Calculated properties

[ωB97M-V//ωB97X-D3(BJ)] gas-phase ligand exchange Al(N(CH3)2)3 + Al(CH3)3 → Al(N(CH3)2)2(CH3) + Al(N(CH3)2)(CH3)2 (remark: not checked against measurements): Gibbs energy of reaction at 200 °C and 1 bar = -24.7 kJ/mol, Gibbs energy of reaction at 300 °C and 1 bar = -26.3 kJ/mol, Gibbs energy of reaction at 400 °C and 1 bar = -27.9 kJ/mol